DFT results

When the Vac_O^× defect in VBaAsO6 [P312, #149] (27-atom supercell, elemental reference states) is calculated with GGA-PBEsol, the formation enthalpy is 2.52 eV.